| crystal | space group | theory | calculated band gap [eV] |
|---|---|---|---|
| monoclinic Zn₈AgCu₂ | C2/m, no. 12 | r2SCAN meta-GGA | 0.0 |
| monoclinic CdBiSe₂I | C2/m, no. 12 | HSE06 hybrid DFT | 2.0 |
| Ca5Rh2Bi | I4/mcm | r2SCAN meta-GGA | 0.0 |
| rhombohedral Cu₂Ti₃NbP₆O₂₄ | R3, no. 146 | HSE06 hybrid DFT | 1.2 |
| monoclinic C₆H₆CuN₈O₄ | P2₁/c, no. 14 | HSE06 hybrid DFT | 4.2 |
| rhombohedral CdSrRb₂I₆ | R-3, no. 148 | r²SCAN+rVV10 | 2.9 |
| monoclinic MnKCl₄ | C2/c, no. 15 | HSE06 hybrid DFT | 2.4 |
| triclinic PtAg₅Cl₁₂ | P-1, no. 2 | HSE06 hybrid DFT | 1.1 |
| rhombohedral InYBa₃S₆ | R-3c, no. 167 | HSE06 hybrid DFT | 3.5 |
| Ca2GeO4 | Fddd | HSE06 hybrid DFT | 5.4 |
| monoclinic RbNa₂C₂O₆ | C2/m, no. 12 | HSE06 hybrid DFT | 0.0 |
| monoclinic Mn₃AgCl₈ | C2/m, no. 12 | HSE06 hybrid DFT | 0.6 |